DFT results

| formula | system | theory | remark | minimum energy thermochemically required for the reaction at 0 K [eV] |
|---|---|---|---|---|
| gas-phase dissociative ionization e⁻ + MoO(acac)2 → MoO(acac) + acac⁺ (rearranged) + 2 e⁻ | acac: acetylacetonato | r2SCAN-D4//ωB97X-D3(BJ) | not checked against measurements; a ground state's spin is unsure | 12.47 |
| InH(NH2)⁻ formation through loss of neutral NH2 in DEA to gaseous InH(NH2)2 | - | r2SCAN-D4//ωB97X-D3(BJ) | not checked against measurements; a structure keeps a stray imaginary mode | 1.48 |
| the gas-phase dissociative electron attachment e⁻ + TiCl3(SMe) → TiCl3 + SMe⁻ | - | B2GP-PLYP-D3(BJ)//ωB97X-D3(BJ) | not checked against measurements | 1.22 |
| gas-phase dissociative ionization e⁻ + SnMeEt → SnEt + CH3⁺ + 2 e⁻ | - | ωB97M-V//ωB97X-D3(BJ) | not checked against measurements | 12.12 |
| Co(CO)2⁻ formation through loss of neutral SiCl3 in DEA to gaseous Co(SiCl3)(CO)2 | - | r2SCAN-D4//ωB97X-D3(BJ) | not checked against measurements; a ground state's spin is unsure | 1.03 |
| the gas-phase dissociative electron attachment e⁻ + WOF4 → WF4⁻ + O | - | PBE0-D3(BJ)//ωB97X-D3(BJ) | not checked against measurements | 5.12 |
| gas-phase ion-pair formation e⁻ + GeMe2(OMe)2 → GeMe2(OMe)⁺ + OCH3⁻ + e⁻ | - | PBE0-D3(BJ)//ωB97X-D3(BJ) | not checked against measurements | 8.76 |
| gas-phase dissociative electron attachment e⁻ + SiCl(NMe2)2 → Si(NMe2)2 + Cl⁻ | - | PBE0-D3(BJ)//ωB97X-D3(BJ) | not checked against measurements | -0.47 |
| dissociative electron capture by gaseous CH2FCHF2 to form atomic fluorine and CHF2CH2⁻ (a loose cluster of fragments) | parent molecule: 1,1,2-trifluoroethane | CCSD(T)//ωB97X-D3(BJ) | not checked against measurements | 2.79 |
| gas-phase dissociative electron attachment e⁻ + PH2(NHtBu) → PH(NHtBu)⁻ + H | - | PBE0-D3(BJ)//ωB97X-D3(BJ) | not checked against measurements | 2.44 |
| electron-induced loss of a singly charged bromine cation from gas-phase SbOBr3 leaving neutral SbOBr2 and 2 free electrons | - | ωB97M-V//ωB97X-D3(BJ) | not checked against measurements | 13.73 |
| gas-phase electron-impact dissociative ionization e + TaHF2 → TaF2⁺ + H + 2e | - | B2GP-PLYP-D3(BJ)//ωB97X-D3(BJ) | not checked against measurements; a ground state's spin is unsure | 11.14 |
| gas-phase negative ion formation via e⁻ + VCl4 → VCl3 + Cl⁻ | - | CCSD(T)//ωB97X-D3(BJ) | not checked against measurements; some of this molecule's thresholds have a large triples correction | -0.33 |
| gas-phase dissociative ionization e⁻ + Si(O)HMe → SiHMe + O⁺ + 2 e⁻ | - | PBE0-D3(BJ)//ωB97X-D3(BJ) | not checked against measurements | 20.18 |
| gas-phase dissociative ionization e⁻ + BCl3(NMe3) → BCl2(NMe3)⁺ + Cl + 2 e⁻ | - | PBE0-D3(BJ)//ωB97X-D3(BJ) | not checked against measurements | 10.08 |
| gas-phase dissociative electron attachment e⁻ + Ni(CO)2(NCMe) → Ni(CO)(NCMe)⁻ + CO | NCMe: acetonitrile | B2GP-PLYP-D3(BJ)//ωB97X-D3(BJ) | not checked against measurements; the double hybrid and the other functionals disagree; spin-contaminated | 3.32 |